Simulation summary

## PdPtZrMg [F-43m], neutral Pt-on-Zr antisite, supercell of 32 atoms
OFR2 results
electronic DOS in a window of about ±0.4 eV centered on the Fermi energy: 0.565 states/eV per atom

## Ti2PtPdGa2 [P-6m2]
SCAN+rVV10 results
electronic DOS in a window of about ±0.4 eV centered on the Fermi energy: 0.625 states/eV per atom

## Al4Zr5 [P6_3/mcm], In-for-Al substitution (13-fold site), 1 out of 16
PBEsol results
electronic DOS in a window of about ±0.4 eV centered on the Fermi energy: 0.864 states/eV per atom

## ordered Sn0.125Ge0.75Si0.125 [Cm], neutral vacant Si site (next to 4 Ge), supercell of 48 atoms
optB86b-vdW results
remark: doubtful: a label or description may not fit the structure that was computed
electronic DOS in a window of about ±0.4 eV centered on the Fermi energy: 0.148 states/eV per atom

## AlZn3Cu4Ca2 [P-4m2]
r2SCAN results
electronic DOS in a window of about ±0.4 eV centered on the Fermi energy: 0.417 states/eV per atom

## TiNi3Si4 [Pmc21], Sb substituting for Si (site 3 of 4), 6.25% Sb
TM results
electronic DOS in a window of about ±0.4 eV centered on the Fermi energy: 0.441 states/eV per atom

## Pt4SSe5Te2 [Pm], neutral S-on-Pt antisite (next to 4 Se and 2 Te), 24-atom cell
optB88-vdW results
electronic DOS in a window of about ±0.4 eV centered on the Fermi energy: 0.263 states/eV per atom

## Pt3Ru3MoTa [P-6m2], Pd-for-Pt substitution, 1 out of 9
PBEsol results
electronic DOS in a window of about ±0.4 eV centered on the Fermi energy: 0.624 states/eV per atom